First-principles data

When Zr2Ti4FeAs2 [Amm2] is calculated with SevenNet-0 (machine-learned potential), the softest optical mode frequency at q = 0 (negative if unstable) is 78.35 cm^-1.
We ran PBEsol on tetragonal In1 Pd7 [#139] and found that its cell volume per atom is 15.1 A^3/atom.
When orthorhombic O3 Si1 Zn1 [#63] is calculated with PBE0, the calculated E_g (direct) is 5.848 eV and the optical transition energy (median) is 14.65 eV.
We ran SOGGA on cubic Hf3 Pb1 [#223] and found that its cell volume per atom is 21.4 A^3/atom.
When KLaIn2Cl6 [R3] is calculated with AM05, the hole effective mass (harmonic mean over directions) is 2.148 m_0.
We ran HSE06 on orthorhombic Ba1 Hg2 [#74] and found that its bulk modulus is 22 GPa.
When monoclinic Cl8 Hg2 K2 Pd1 [#12] is calculated with r²SCAN+rVV10 (remark: doubtful), the CBM effective mass is 1.65 m_0.
We ran LDA on monoclinic Ag1 B1 Se2 [#15] and found that its CBM effective mass is 0.19 m_0.
When trigonal Br6 Mg1 Mn1 [#149] is calculated with PBEsol+SOC, the magnetization M is 0.38 Bohr magnetons per atom.
We ran PBEsol on Cu5Zn4Ga [P4/mmm] and found that its average DOS within approximately ±0.2 eV of the Fermi level is 0.234 states/eV per atom.
We ran HSE06 on LaFeGa5 [P4/mmm] (remark: not the ground state; doubtful) and found that its average DOS within approximately ±0.2 eV of the Fermi level is 0.332 states/eV per atom.
When rhombohedral Fe1 La2 Li1 O6 [#148] (+0.75% uniaxial strain along [0001]) is calculated with HISS (remark: not the ground state), the magnetization M is 0.30 Bohr magnetons per atom.
We ran WC on rhombohedral As4 Ga1 In4 P1 [#160] and found that its calculated band gap is 0.00 eV.
We ran r2SCAN on rhombohedral I2 K1 Tl1 [#166] (at 6 GPa) and found that its cell volume per atom is 34.9 A^3/atom.
When LaMg5Ga2 [Immm] is calculated with r2SCAN, the calculated band gap is 0.00 eV.
We ran HSE06 on Sc4Si2N [I4/mmm] (on the lattice of Sc4Ge2N) and found that its average DOS within approximately ±0.2 eV of the Fermi level is 0.631 states/eV per atom.